formula  symmetry  case  method  remark  result  measured
Cd₃ZnSe₄  P-43m, no. 215  p-type carriers  HSE06 + spin-orbit coupling  -  Seebeck coefficient at 600 K and a carrier concentration of 1e+18 cm⁻³ 612 μV/K; Seebeck coefficient at 600 K and a carrier concentration of 1e+19 cm⁻³ 415 μV/K; Seebeck coefficient at 600 K and a carrier concentration of 1e+20 cm⁻³ 226 μV/K; Seebeck coefficient at 600 K and a carrier concentration of 1e+21 cm⁻³ 91 μV/K  -
SrAg₆O₄  Pnna, no. 52  -  DFT-r2SCAN  -  Ag RMS displacement per axis at 0 K 0.048 Å; Sr RMS displacement per axis at 0 K 0.042 Å; O RMS displacement per axis at 0 K 0.063 Å  -
Ag₂HgSnS₄  I-42m, no. 121  mobile electrons  r2SCAN + spin-orbit coupling  The undoped crystal's own electrons and holes change the coefficient by 10 μV/K or more up to 10¹⁸ per cm³ at 600 K and up to 10¹⁹ at 900 K, and the second set's often at heavier doping and lower temperature too. Those values hang on the gap, and on giving electrons and holes the same relaxation time. r2SCAN usually makes a gap too narrow. HSE06 gives these bands a gap of 0.96 eV  Seebeck coefficient at 300 K and a carrier concentration of 1e+18 cm⁻³ -185 μV/K; Seebeck coefficient at 300 K and a carrier concentration of 1e+19 cm⁻³ -66 μV/K; Seebeck coefficient at 300 K and a carrier concentration of 1e+20 cm⁻³ -25 μV/K  -
CsTbCdTe3  Cmcm  at 300 K  r2SCAN+rVV10  -  phonon frequency below which 50% of the heat is carried 31 1/cm; phonon frequency below which 90% of the heat is carried 78 1/cm  -
SrCa₂As₂  P-3m1, no. 164  mobile electrons  HSE06 + spin-orbit coupling  -  Seebeck coefficient at 600 K and a carrier concentration of 1e+18 cm⁻³ -643 μV/K; Seebeck coefficient at 600 K and a carrier concentration of 1e+19 cm⁻³ -446 μV/K; Seebeck coefficient at 600 K and a carrier concentration of 1e+20 cm⁻³ -253 μV/K; Seebeck coefficient at 600 K and a carrier concentration of 1e+21 cm⁻³ -100 μV/K  -
LaAgTe₂  P2₁/c, no. 14  at 300 kelvin  r2SCAN+rVV10  -  lattice thermal conductivity (kL) 1.0 W/m·K; lattice contribution to thermal conductivity in the isotopically pure limit 1.0 W/m·K; lattice thermal conductivity of a polycrystal with 100 nm grains 0.76 W/m·K; phonon thermal diffusivity 0.74 mm²/s; CV per unit volume 1.37 MJ/(m³ K); Cv-weighted anharmonic phonon linewidth as % of frequency 4.0  -
BiScSe₃  R3m, no. 160  p-type carriers  HSE06 + spin-orbit coupling  -  Seebeck coefficient at 300 K and a carrier concentration of 1e+18 cm⁻³ 379 μV/K; Seebeck coefficient at 300 K and a carrier concentration of 1e+19 cm⁻³ 190 μV/K; Seebeck coefficient at 300 K and a carrier concentration of 1e+20 cm⁻³ 72 μV/K  -
Sr₃CdPtO₆  R-3c, no. 167  at 300 kelvin  DFT-r2SCAN  -  phonon thermal conductivity along the a axis 3.7 W/m·K; κL,b 3.7 W/m·K; κL,c 5.7 W/m·K  -
MgMnInO₄  P4₁22, no. 91  -  r2SCAN+U  -  specific heat capacity at constant volume cV (T = 298 K) 0.521 J/g·K  -
Cs2NaErF6  Fm-3m  electrons  r2SCAN + spin-orbit coupling  -  Seebeck coefficient at 600 K and a carrier concentration of 1e+18 cm⁻³ -482 μV/K; Seebeck coefficient at 600 K and a carrier concentration of 1e+19 cm⁻³ -287 μV/K; Seebeck coefficient at 600 K and a carrier concentration of 1e+20 cm⁻³ -116 μV/K  -
hexagonal Ti₅Si₃  -  at 300 kelvin  DFT-r2SCAN  metallic, and in good metals electrons carry most of the heat; the lattice part leaves out scattering by electrons, so may be too high  electronic thermal conductivity κe at 300 K estimated using the Wiedemann-Franz law 16 W/m·K; phonon thermal conductivity along the a axis 14 W/m·K; κL,b 14 W/m·K; κL,c 19 W/m·K  thermal conductivity 15.2 W/(m K) (298 K)
Sr₂BiGaS₅  Cmc2₁, no. 36  -  r2SCAN+rVV10 and r2SCAN  -  elastic constant C11 109 GPa; elastic constant C12 32.4 GPa; elastic constant C13 35.2 GPa; elastic constant C22 71.3 GPa; elastic constant C23 41.2 GPa; elastic constant C33 69.7 GPa  -
Ba₂CuAu  Pmc2₁, no. 26  -  DFT-r2SCAN  -  energy of the highest-frequency phonon mode 14 meV  -
YIn(AsO4)2  I-4m2  -  DFT-r2SCAN  -  refractive index n⊥ for polarisation normal to c 1.837; n (E ∥ c) 1.964  -
MnInAlTe₄  I-4, no. 82  at 300 kelvin  r2SCAN+rVV10  -  median mean free path of heat-carrying phonons 82 nm; median group velocity of heat-carrying phonons 1.6 km/s; thermal-conductivity-weighted median phonon lifetime 47 ps  -
CuAlSnS₄  Imma, no. 74  at 600 kelvin  DFT-r2SCAN  -  3rd-order/2nd-order force ratio in percent for thermal displacements with classical statistics 24; 100 × τ_4ph⁻¹/τ_total⁻¹ for heat-carrying modes 13; tunnelling contribution as a percentage of thermal conductivity 11  -
PtSnSe  Pca2₁, no. 29  -  DFT-r2SCAN  -  frequency of the strongest IR mode 157 1/cm; absolute infrared intensity of the most intense band 106 km/mol; total integrated IR intensity 557 km/mol; ωLO,max 218 1/cm  -
InP3O9  Cc  holes  HSE06 + spin-orbit coupling  The holes are so heavy that they may hop rather than move in bands, which the calculation assumes  maximum power factor per unit relaxation time (PF/τ) at 300 K 5.3 ×10¹⁰ W/(m K² s); maximum power factor per unit relaxation time (PF/τ) at 600 K 6.1 ×10¹⁰ W/(m K² s); maximum power factor per unit relaxation time (PF/τ) at 900 K 6.2 ×10¹⁰ W/(m K² s)  -
Sr₂PrSbO₆  P2₁/c, no. 14  -  DFT-r2SCAN  -  Sr RMS displacement per axis at 298 K 0.090 Å; Pr RMS displacement per axis at 298 K 0.069 Å; Sb RMS displacement per axis at 298 K 0.055 Å; O RMS displacement per axis at 298 K 0.095 Å  -
Sb₂S₃  C2/m, no. 12  p-type carriers  r2SCAN + spin-orbit coupling  The undoped crystal's own electrons and holes change the coefficient by 10 μV/K or more up to 10¹⁸ per cm³ at 900 K, and the second set's often at heavier doping and lower temperature too. Those values hang on the gap, and on giving electrons and holes the same relaxation time. r2SCAN usually makes a gap too narrow. HSE06 gives these bands a gap of 1.55 eV  Seebeck coefficient at 600 K and a carrier concentration of 1e+18 cm⁻³ 641 μV/K; Seebeck coefficient at 600 K and a carrier concentration of 1e+19 cm⁻³ 443 μV/K; Seebeck coefficient at 600 K and a carrier concentration of 1e+20 cm⁻³ 252 μV/K; Seebeck coefficient at 600 K and a carrier concentration of 1e+21 cm⁻³ 100 μV/K  -
Ruddlesden-Popper Ba₂ZrS₄  -  mobile electrons  HSE06 + spin-orbit coupling  -  maximum power factor per unit relaxation time (PF/τ) at 300 K 7.4 ×10¹⁰ W/(m K² s); maximum power factor per unit relaxation time (PF/τ) at 600 K 14 ×10¹⁰ W/(m K² s); maximum power factor per unit relaxation time (PF/τ) at 900 K 20 ×10¹⁰ W/(m K² s)  -
RbAuCl₄  C2/c, no. 15  mobile electrons  HSE06 + spin-orbit coupling  The electrons are so heavy that they may hop rather than move in bands, which the calculation assumes  maximum power factor per unit relaxation time (PF/τ) at 300 K 15 ×10¹⁰ W/(m K² s); maximum power factor per unit relaxation time (PF/τ) at 600 K 16 ×10¹⁰ W/(m K² s); maximum power factor per unit relaxation time (PF/τ) at 900 K 13 ×10¹⁰ W/(m K² s)  -
KNaMnO₂  Cccm, no. 66  -  r2SCAN+U  -  K a-axis RMS displacement at 298 K 0.127 Å; rms displacement of K along the b axis at 298 K 0.181 Å; square root of the c-axis mean-square displacement (MSD) of K at 298 K 0.158 Å; Na a-axis RMS displacement at 298 K 0.121 Å; rms displacement of Na along the b axis at 298 K 0.123 Å; square root of the c-axis mean-square displacement (MSD) of Na at 298 K 0.125 Å  -
orthorhombic PbHfO₃  Pbam, no. 55  at 300 kelvin  DFT-r2SCAN  -  phonon frequency at 50% of cumulative κ_lat (grain size 100 nm) 117 1/cm; phonon frequency at 90% of cumulative κ_lat (grain size 100 nm) 330 1/cm  -